First-principles data

Crystal  System  Theory  Remark  Number of free electrons per dopant
Cl-doped γ-InSe (space group R3m), 6.25% Cl on the Se sublattice, 1.1×10²¹ cm⁻³  bulk layered solid, neutral supercell doping, In-bonded site (3 neighbors) in the +z half of its layer, frozen undoped r2SCAN+rVV10 lattice, scalar-relativistic (no SOC)  LAK on r2SCAN+rVV10 geometries  not checked against measurements; one dopant per cell can't show mixed charge states  1
Mo-doped ZnO (P63mc, 6.25% of Zn sites substituted, 2.6×10²¹ cm⁻³)  q = 0 dopants in a periodic supercell, undoped-host r2SCAN lattice parameters, site symmetry Cs, scalar-relativistic  TASK on r2SCAN geometries  not checked against measurements; another form is close in energy, and other methods may prefer it; one dopant per cell can't show mixed charge states; dopant states pin the Fermi level, so the carrier count is an estimate  0.76
α-Ga2O3 in space group R-3c with Ta on 1.56% of its Ga sites, N(Ta) = 6.5×10²⁰ cm⁻³  neutral dopant array, unrelaxed cell (undoped r2SCAN lattice), site symmetry 1, SOC off  r2SCAN meta-GGA  not checked against measurements; another form is close in energy, and other methods may prefer it; one dopant per cell can't show mixed charge states  1
Zn2SnO4 (P4122) with Mo replacing 6.25% of the Zn atoms, i.e. 1.5×10²¹ Mo atoms per cm³  ordered neutral dopants, site CN = 6 (O neighbors), undoped-host lattice (r2SCAN), w/o SOC  TASK on r2SCAN geometries  not checked against measurements; one dopant per cell can't show mixed charge states  1
hafnium-doped Zn2SnO4 (P4122) (Hf on 3.12% of Zn sites, 7.7 × 10²⁰ Hf atoms per cm³)  ordered neutral dopants, site CN = 6 (O neighbors), undoped-host lattice (r2SCAN), w/o SOC  r2SCAN meta-GGA  not checked against measurements  2
ZnO (P63mc) with P on 2.78% of the Zn sites (1.2×10²¹ cm⁻³)  periodic array of neutral dopants, at the undoped r2SCAN lattice, site symmetry m, no spin-orbit coupling  HSE06 on r2SCAN geometries  not checked against measurements; another form is close in energy, and other methods may prefer it; one dopant per cell can't show mixed charge states  1
cubic BN (F-43m) with S on 3.12% of the N sites (2.7×10²¹ cm⁻³)  periodic array of neutral dopants, at the undoped r2SCAN lattice, no spin-orbit coupling  LAK on r2SCAN geometries  not checked against measurements  1
P-4m2 Si3Ge with 0.521% of the Si atoms replaced by P (1.9×10²⁰ cm⁻³)  ordered alloy, periodic neutral dopants, site beside 4 Si, r2SCAN lattice of the undoped material, site symmetry -42m, SOC not included  r2SCAN meta-GGA  not checked against measurements; another form is close in energy, and other methods may prefer it  1
MgZnO2 (Pmc21) with Cl on 3.12% of the O sites (1.3×10²¹ cm⁻³)  ordered alloy, periodic array of neutral dopants, site beside 2 Mg and 2 Zn, at the undoped r2SCAN lattice, site symmetry m, no spin-orbit coupling  TASK on r2SCAN geometries  not checked against measurements; another form is close in energy, and other methods may prefer it  1
P-4m2 Si3Ge with 3.8×10²⁰ Bi atoms/cm³ occupying 1.04% of the Si positions  ordered alloy, periodic neutral dopants, site beside 2 Si and 2 Ge, undoped r2SCAN lattice, site symmetry mm2, no SOC  r2SCAN meta-GGA  not checked against measurements; another form is close in energy, and other methods may prefer it  1
GaSb (F-43m) with 6.25% of the Sb atoms replaced by Se (1.1×10²¹ cm⁻³)  ordered neutral dopants, r2SCAN+rVV10 lattice parameters of the pristine host, spin-orbit coupling neglected  r2SCAN meta-GGA  not checked against measurements  1
In2O3 (Ia-3) with Se on 6.25% of the In sites (1.9×10²¹ cm⁻³)  periodic array of neutral dopants, site beside 6 O, at the undoped r2SCAN lattice, site symmetry 1, no spin-orbit coupling  r2SCAN meta-GGA  not checked against measurements; another form is close in energy, and other methods may prefer it; one dopant per cell can't show mixed charge states  1
AlAs (F-43m) with Sn on 6.25% of the Al sites (1.4×10²¹ cm⁻³)  periodic array of neutral dopants, at the undoped r2SCAN lattice, no spin-orbit coupling  HSE06 on r2SCAN geometries  not checked against measurements; one dopant per cell can't show mixed charge states  1
InN (space group P6_3mc) doped with 8.9×10²⁰ cm⁻³ of C replacing 2.78% of the In atoms  q = 0 dopants in a periodic supercell, undoped-host r2SCAN lattice parameters, site symmetry Cs, scalar-relativistic  TASK on r2SCAN geometries  not checked against measurements  1
MgZnO2(Pmc21):Ce_Zn 6.25%, 1.3×10²¹ cm⁻³  ordered alloy supercell, periodic charge-neutral doping, pristine r2SCAN lattice constants, SOC not included  TASK on r2SCAN geometries  not checked against measurements; one dopant per cell can't show mixed charge states  1
cubic ZnS (F-43m) containing 1.6×10²¹ cm⁻³ substitutional Br on S sites (6.25% site fraction)  periodically repeated neutral dopants, lattice constants fixed at the undoped r2SCAN values, no SOC  TASK on r2SCAN geometries  not checked against measurements  1